CoLu (Pm$\bar{3}$m, No. 221) | r²SCAN | transport spin polarisation P$_t$ (negative for minority spin): 0.00 % | minimum directional plasma frequency: 3.66 eV | intraband plasma frequency maximised over crystal directions: 3.66 eV | bulk resistivity times mean free path, ρ$_{0λ}$: 20.5 10⁻¹⁶ Ω m² | resistivity × electron MFP, best axis: 20.5 10⁻¹⁶ Ω m² | ρλ along the worst axis: 20.5 10⁻¹⁶ Ω m²
ScHf3Ni12 (Im-3m) | r²SCAN | transport spin polarisation P$_t$ (negative for minority spin): 0.00 % | minimum directional plasma frequency: 3.15 eV | intraband plasma frequency maximised over crystal directions: 3.15 eV | bulk resistivity times mean free path, ρ$_{0λ}$: 32.2 10⁻¹⁶ Ω m² | resistivity × electron MFP, best axis: 32.2 10⁻¹⁶ Ω m² | ρλ along the worst axis: 32.2 10⁻¹⁶ Ω m²
Al$_4$Co$_3$Re (R$\bar{3}$m, No. 166) | r²SCAN | transport spin polarisation P$_t$ (negative for minority spin): 0.00 % | minimum directional plasma frequency: 3.84 eV | intraband plasma frequency maximised over crystal directions: 4.56 eV | bulk resistivity times mean free path, ρ$_{0λ}$: 12.3 10⁻¹⁶ Ω m² | resistivity × electron MFP, best axis: 11.1 10⁻¹⁶ Ω m² | ρλ along the worst axis: 15.7 10⁻¹⁶ Ω m²
L12 Al$_3$Sc | r²SCAN | transport spin polarisation P$_t$ (negative for minority spin): 0.00 % | minimum directional plasma frequency: 5.94 eV | intraband plasma frequency maximised over crystal directions: 5.94 eV | bulk resistivity times mean free path, ρ$_{0λ}$: 13.2 10⁻¹⁶ Ω m² | resistivity × electron MFP, best axis: 13.2 10⁻¹⁶ Ω m² | ρλ along the worst axis: 13.2 10⁻¹⁶ Ω m²
Co$_2$LuSi$_2$ (I4/mmm, No. 139) | r²SCAN | transport spin polarisation P$_t$ (negative for minority spin): 0.00 % | minimum directional plasma frequency: 3.58 eV | intraband plasma frequency maximised over crystal directions: 5.17 eV | bulk resistivity times mean free path, ρ$_{0λ}$: 15.0 10⁻¹⁶ Ω m² | resistivity × electron MFP, best axis: 10.9 10⁻¹⁶ Ω m² | ρλ along the worst axis: 18.6 10⁻¹⁶ Ω m²
HfIrSi (Pnma, No. 62) | r²SCAN | transport spin polarisation P$_t$ (negative for minority spin): 0.00 % | minimum directional plasma frequency: 2.50 eV | intraband plasma frequency maximised over crystal directions: 3.11 eV | bulk resistivity times mean free path, ρ$_{0λ}$: 18.9 10⁻¹⁶ Ω m² | resistivity × electron MFP, best axis: 16.1 10⁻¹⁶ Ω m² | ρλ along the worst axis: 23.8 10⁻¹⁶ Ω m²
CaCo$_2$Si$_2$ (Pnma, No. 62) | r²SCAN | transport spin polarisation P$_t$ (negative for minority spin): 0.00 % | minimum directional plasma frequency: 1.87 eV | intraband plasma frequency maximised over crystal directions: 3.66 eV | bulk resistivity times mean free path, ρ$_{0λ}$: 19.3 10⁻¹⁶ Ω m² | resistivity × electron MFP, best axis: 11.4 10⁻¹⁶ Ω m² | ρλ along the worst axis: 41.4 10⁻¹⁶ Ω m²
AlNiSc (Imma, No. 74) | r²SCAN | transport spin polarisation P$_t$ (negative for minority spin): 0.00 % | minimum directional plasma frequency: 3.35 eV | intraband plasma frequency maximised over crystal directions: 4.66 eV | bulk resistivity times mean free path, ρ$_{0λ}$: 13.1 10⁻¹⁶ Ω m² | resistivity × electron MFP, best axis: 11.3 10⁻¹⁶ Ω m² | ρλ along the worst axis: 18.8 10⁻¹⁶ Ω m²
B2 InNi | r²SCAN | transport spin polarisation P$_t$ (negative for minority spin): 0.00 % | minimum directional plasma frequency: 7.02 eV | intraband plasma frequency maximised over crystal directions: 7.02 eV | bulk resistivity times mean free path, ρ$_{0λ}$: 8.2 10⁻¹⁶ Ω m² | resistivity × electron MFP, best axis: 8.2 10⁻¹⁶ Ω m² | ρλ along the worst axis: 8.2 10⁻¹⁶ Ω m²
Ni$_7$Si (P4$_3$32, No. 212) | r²SCAN | transport spin polarisation P$_t$ (negative for minority spin): 73 % | minimum directional plasma frequency: 3.76 eV | intraband plasma frequency maximised over crystal directions: 3.76 eV | bulk resistivity times mean free path, ρ$_{0λ}$: 11.6 10⁻¹⁶ Ω m² | resistivity × electron MFP, best axis: 11.6 10⁻¹⁶ Ω m² | ρλ along the worst axis: 11.6 10⁻¹⁶ Ω m²
Al$_4$MoRe$_7$ (Cm, No. 8) | r²SCAN | transport spin polarisation P$_t$ (negative for minority spin): 0.00 % | minimum directional plasma frequency: 4.09 eV | intraband plasma frequency maximised over crystal directions: 4.57 eV | bulk resistivity times mean free path, ρ$_{0λ}$: 14.1 10⁻¹⁶ Ω m² | resistivity × electron MFP, best axis: 12.9 10⁻¹⁶ Ω m² | ρλ along the worst axis: 16.2 10⁻¹⁶ Ω m²
Co$_5$Th (P6/mmm, No. 191) | r²SCAN | transport spin polarisation P$_t$ (negative for minority spin): 45 % | minimum directional plasma frequency: 3.02 eV | intraband plasma frequency maximised over crystal directions: 3.81 eV | bulk resistivity times mean free path, ρ$_{0λ}$: 15.8 10⁻¹⁶ Ω m² | resistivity × electron MFP, best axis: 12.8 10⁻¹⁶ Ω m² | ρλ along the worst axis: 18.0 10⁻¹⁶ Ω m²